Computed values

When CdMg5S5Se (P3m1) is calculated with LDA (remark: doubtful: it includes the strain energy of another functional's geometry), the formation energy is -1.32 eV/atom.
We ran r2SCAN+D3(BJ) on SnZrSe2Te2 (C2/m) (remark: doubtful: it relaxed to a cell whose proportions differ from the given one's by over 8%) and found that its lowest optical-branch frequency at the BZ center (negative for an imaginary mode) is 29.30 cm^-1.